Calculated properties

With r2SCAN+rVV10, we obtain for V3Mn6AlGa2 in Immm (remark: doubtful) a net moment of 1.09 μB per atom.

With PBEsol, we obtain for Fe$_4$PtNi in Cmmm a net moment of 1.84 μB per atom.

Calculations on Fe$_2$Co$_2$PtNi in P4/mmm with r2SCAN yield a net moment of 1.83 μB per atom.

Calculations on VPd$_3$ in R-3m with LAK yield a net moment of 0.37 μB per atom.

Calculations on Fe2Ge in P63/mmc with LDA yield a net moment of 1.04 μB per atom.

Experimentally, unstrained Mn3ZnC (cubic perovskite, Pm-3m) has a saturation moment per atom of 0.942 μB (ferromagnetic cubic phase, extrapolated from 231 K). Calculations on Mn$_3$ZnC in Pm-3m (-1.2% biaxial strain in the (110) plane) with r2SCAN yield a net moment of 1.94 μB per atom.

Calculations on Ru$_2$Ni$_2$Co in Immm with PBEsol yield a net moment of 0.21 μB per atom.

Calculations on TaFePtPd in I-4m2 with rVV10+SOC yield a net moment of 0.47 μB per atom.

As measured, unstrained LaFeO3 (orthorhombic perovskite, Pnma) has a saturation moment per atom of 0.0088 μB (single crystal, in a saturating field, weak ferromagnetic moment of canted antiferromagnet). Calculations on rhombohedral LaFeO$_3$ (+2.4% biaxial strain in the (0001) plane, other dimensions held) with PBEsol yield a net moment of 0.64 μB per atom.

Calculations on NiO in R-3m (-3% uniaxial strain along [1-100], other dimensions held) with HSE06 yield a net moment of 0.00 μB per atom.

Calculations on W$_3$Fe$_5$ in P4/mmm (at 1.5 GPa) with PBEsol+SOC yield a net moment of 1.17 μB per atom.

With HSE06, we obtain for Fe$_2$Zn$_3$ in P-3m1 a net moment of 1.07 μB per atom.

With HSEsol, we obtain for Cu$_3$PtNi$_2$ in P3m1 a net moment of 0.31 μB per atom.

Calculations on Mg₂EuAs₂ in P-3m1 with PBEsol+SOC yield a net moment of 1.39 μB per atom.

Calculations on Ni$_2$SnO$_4$ in Fd-3m with HSE06 (remark: not the ground state) yield a net moment of 0.57 μB per atom.

With HSE06, we obtain for CoPt$_7$ in Fm-3m (remark: doubtful) a net moment of 0.62 μB per atom.

With LDA, we obtain for CoNiCu in Imm2 a net moment of 0.73 μB per atom.

With LDA, we obtain for NbFePt$_2$ in P4/mmm (on the lattice of NbZnPt2) a net moment of 0.24 μB per atom.

Calculations on Co1 F6 Ir1 in R3̄, #148 (at a pressure of 3 GPa) with vdW-DF-cx+U yield a net moment of 0.51 μB per atom.

Calculations on eta-Mn$_3$N$_2$ (+1.5% biaxial strain in the (001) plane) with r2SCAN yield a net moment of 0.00 μB per atom.

Calculations on Sr$_2$LaFeO$_6$ in Fm-3m with LAK (remark: not the ground state) yield a net moment of 0.30 μB per atom.

Calculations on AgCoP in F-43m (on the lattice of RhCoP) with HSE12s yield a net moment of 0.57 μB per atom.

Calculations on Sc$_3$CuIn$_2$ in P4/mmm with PBEsol yield a net moment of 0.03 μB per atom.

Calculations on IrCo$_7$ in Fm-3m with LDA (VWN) yield a net moment of 1.44 μB per atom.

With LDA, we obtain for Rb2RuBr6 in Fm-3m a net moment of 0.22 μB per atom.

Calculations on MoCu$_3$ in Pm-3m with AM05 (remark: not the ground state) yield a net moment of 0.31 μB per atom.

Calculations on Ba2OsBiO6 in R-3 (+1.5% uniaxial strain along [1-100]) with LDA (remark: not the ground state) yield a net moment of 0.30 μB per atom.

With r2SCAN+rVV10, we obtain for Cr$_{10}$MnCu in C2/m (remark: doubtful) a net moment of 0.98 μB per atom.

Experiment gives CoFe (Pm-3m) a saturation moment per atom of 2.35 μB (CuZn type, 0 K, ordered state). Calculations on CsCl-type CoFe with vdW-DF2 yield a net moment of 2.19 μB per atom.

With vdW-DF-cx+U, we obtain for LiFeZr₂O₆ in R3 a net moment of 0.50 μB per atom.

Calculations on Ti2Cu3Ga in P4/mmm (on the lattice of Ti2Ru3Ga) with LDA yield a net moment of 0.00 μB per atom.

Experiment gives Co2B (I4/mcm) a saturation moment per atom of 0.507 μB (Al2Cu type, bulk magnetic measurements). With LDA+SOC, we obtain for Co$_2$B in I4/mcm a net moment of 0.55 μB per atom.